Compound  Symmetry  Case  Theory  Remark  Result
In2AlGaTe4  #5  -  vdW-DF2  without LO-TO splitting  highest-frequency Γ mode without LO–TO splitting 283 1/cm
Ga4PAsSb2  #160  at 3 gigapascals  HSE  doubtful  theoretical direct band gap 0.207 eV
SrAg2S2  #139  -  SevenNet-0 (machine-learned potential)  -  volume per atom 21.8 Å³ per atom
Cd2Hg2SSe3  #6  -  PET-MAD-S 1.6 (machine-learned potential)  -  Hill-averaged shear modulus GH 13.57 GPa; Hill-averaged Young's modulus 37.29 GPa; frequency of the highest optical mode at Γ in the computed cell 256.1 1/cm; energy of mixing ΔE_mix (reference states: Cd4SSe3 and Hg4SSe3, both in space group Pm) 1.692 meV per atom; Poisson's ratio (Voigt–Reuss–Hill average) 0.373; longitudinal sound velocity vl (polycrystalline) 3.206 km s⁻¹
Ca2HfZrP4  #10  -  GGA-PBEsol  -  E_form -1.31 eV per atom
Ge3Bi2SeTe5  #160  -  optB88-vdW  -  density of states within about 0.4 eV of the Fermi energy 0.272 states/eV per atom
MgSe2  I4/mcm  -  GGA-PBEsol  -  volume per atom 20.5 Å³ per atom
AgTlSe2  #166  -  LDA  -  frequency of the lowest Γ-point optical mode (negative values denote imaginary frequencies) 74.61 1/cm